GaCoMn [I4mm, No. 107]; PBEsol+SOC; density of states within about 0.2 eV of the Fermi level 0.986 states/eV per atom; largest spin moment on one atom 2.929 μB; largest orbital moment on one atom, in size 0.055 μB